Crystal & Symmetry & Method & Remark & Mixing enthalpy with respect to P21/m ZrSe2 and P21/m TiSe2 [meV per atom] \\
\hline
ZrTiSe4 & P-1 & GGA-PBEsol & doubtful: the cell and its end members may not have kept one structure & 5.974 \\